Simulation summary

When a substitutional C impurity at the O site neighboring a substitutional C impurity at the O site in corundum (Al2O3) (charge -1, C1 symmetry, local vibrational mode: the 2nd highest of 2) is calculated with RPBE at r2SCAN's lattice (remark: its lab check passed, but had no case like this; may lie within the host's longitudinal optical band), the harmonic frequency ω is 916 cm^-1.
When interstitial N in alpha-quartz SiO2 (P3221) (charge -1, C1 symmetry, local vibrational mode: the only one, mainly a stretch of O-N, in a phonon gap) is calculated with PBEsol at r2SCAN's lattice (remark: its lab check passed, but had no case like this), the harmonic frequency ω is 997 cm^-1.
When O on S's site next to W on Mo's site in 2H-MoS2 (P63/mmc) (2H polytype, at the measured lattice, charge 0, Cs symmetry, local vibrational mode: the 3rd highest of 3) is calculated with GGA-PBEsol (remark: may lie within the host's longitudinal optical band), the harmonic frequency ω is 476 cm^-1.
When a gain peak (mostly the scissor of CH2 bonded to C and Si) in the infrared difference spectrum (after less before, reacting groups only, field normal to the surface, 20 cm-1 line width) of the step Si-H* + Si(nPr)Cl3 → Si-Si(nPr)Cl2* + HCl on Si(100)-(2×1) with the dangling bond of each dimer atom saturated by H (slab model with a cell area of 1.2 nm²) is calculated with r2SCAN+rVV10 (remark: the product may have lower forms), the harmonic frequency ω is 1415 cm^-1.